Simulation summary

* Li₂TlI₃ (P-4m2, No. 115), neutral iodine self-interstitial, 48-atom cell: r²SCAN net spin moment of the cell 1 μB, largest spin moment on one atom 0.313 μB
* Cd3Zn4S3Te4 (R3m), Bi substituting for S (site 2 of 3), 1 in 9: r²SCAN (remark: doubtful: the moment doesn't fit the electron count, so bands are partly filled on this k-mesh) net spin moment of the cell 0.750 μB, largest spin moment on one atom 0.156 μB
* LaGe₂TaO₈ (I-4, No. 82), strontium dopant on a lanthanum site, 1 in 4: r2SCAN+D3(BJ) (remark: doubtful: the moment doesn't fit the electron count, so bands are partly filled on this k-mesh) net spin moment of the cell 0.554 μB, largest spin moment on one atom 0.027 μB
* ZrSiC₂ (P3m1, No. 156), neutral vacancy on the carbon sublattice (4-fold site), 36-atom cell: r2SCAN+D3(BJ) (remark: doubtful) net spin moment of the cell 0.000 μB